Simulation summary

With r2SCAN meta-GGA, we obtain for TiZnAl intermetallic (P6̄m2, No. 187) an electric field gradient (EFG) Vzz at titanium nuclei of -6.80 ×10²¹ V/m², an asymmetry parameter of the electric field gradient at Ti of 0.00, a Ti NQCC (absolute value) of 40.6 MHz, a highest Ti NQR frequency of 8.71 MHz, an electric field gradient (EFG) Vzz at zinc nuclei of 3.53 ×10²¹ V/m² and an asymmetry parameter of the electric field gradient at Zn of 0.00.
Calculations on MgFeGe4 (I4/mcm) with r2SCAN meta-GGA yield an electric field gradient (EFG) Vzz at germanium nuclei of -6.53 ×10²¹ V/m², an asymmetry parameter of the electric field gradient at Ge of 0.70, a Ge NQCC (absolute value) of 31.0 MHz and a highest Ge NQR frequency of 4.95 MHz.
Calculations on LaAgAsO (P4/nmm, No. 129) with r2SCAN meta-GGA yield an electric field gradient (EFG) Vzz at arsenic nuclei of -6.92 ×10²¹ V/m², an asymmetry parameter of the electric field gradient at As of 0.00, an As NQCC (absolute value) of 52.0 MHz, a highest As NQR frequency of 26.0 MHz, an electric field gradient (EFG) Vzz at oxygen nuclei of 0.68 ×10²¹ V/m² and an asymmetry parameter of the electric field gradient at O of 0.00.
With r2SCAN meta-GGA, we obtain for sodium indium tin sulfide (Na₃In₃SnS₈) (R3̄m, No. 166) an electric field gradient (EFG) Vzz at sodium nuclei of -0.30 ×10²¹ V/m², an asymmetry parameter of the electric field gradient at Na of 0.47, a Na NQCC (absolute value) of 0.744 MHz, a highest Na NQR frequency of 0.386 MHz, an electric field gradient (EFG) Vzz at indium nuclei of 1.61 ×10²¹ V/m² and an asymmetry parameter of the electric field gradient at In of 0.41.
With r2SCAN meta-GGA, we obtain for La₂Pd₄GaSn intermetallic (P3̄m1, No. 164) an electric field gradient (EFG) Vzz at lanthanum nuclei of -6.77 ×10²¹ V/m², an asymmetry parameter of the electric field gradient at La of 0.00, a La NQCC (absolute value) of 33.7 MHz, a highest La NQR frequency of 7.23 MHz, an electric field gradient (EFG) Vzz at gallium nuclei of 10.6 ×10²¹ V/m² and an asymmetry parameter of the electric field gradient at Ga of 0.00.
Calculations on Ti₆Nb₂Mo intermetallic (P3̄m1, No. 164) with r2SCAN meta-GGA yield an electric field gradient (EFG) Vzz at niobium nuclei of -4.18 ×10²¹ V/m², an asymmetry parameter of the electric field gradient at Nb of 0.00, a Nb NQCC (absolute value) of 32.3 MHz, a highest Nb NQR frequency of 5.39 MHz, an electric field gradient (EFG) Vzz at molybdenum nuclei of -0.05 ×10²¹ V/m² and an asymmetry parameter of the electric field gradient at Mo of 0.00.
With r2SCAN+rVV10, we obtain for C₁₄H₁₇ClN₂ (P1̄, No. 2) an electric field gradient (EFG) Vzz at chlorine nuclei of 3.13 ×10²¹ V/m², an asymmetry parameter of the electric field gradient at Cl of 0.68, a Cl NQCC (absolute value) of 6.19 MHz and a highest Cl NQR frequency of 3.33 MHz.
Calculations on Y₈C₃OS₃ (R3̄m, No. 166) with r2SCAN meta-GGA yield an electric field gradient (EFG) Vzz at sulfur nuclei of -1.74 ×10²¹ V/m², an asymmetry parameter of the electric field gradient at S of 0.55, a S NQCC (absolute value) of 2.91 MHz and a highest S NQR frequency of 1.53 MHz.